DFT results

Compound & Case & Method & Remark & Thermodynamically stable charge state for all Fermi levels in the gap of amorphous Si$_3$N$_4$ [e] \\
\hline
interstitial Na near the interface of SiO2 on Si3N4 & 1.6 Å into the amorphous SiO2 from interface 2, bonded to 3 O at charge +1 & HISS & one site in one model; shallow levels aren't counted & 1 \\